Hf1 Si1 Th1 [I4/mmm, No. 139], (001)-oriented surface by DFT (r2SCAN) => work function φ 2.73 eV
Au1 N1 Th1 [R-3m, No. 166] by r²SCAN+D4 => E_f -1.39 eV/atom